DFT (PBEsol) run on Ag6GaSn [P4/mmm, no. 123], Ag-site Cd (next to 8 Ag and 4 Ga), 1 in 24 finished: substitutional energy = -0.05 eV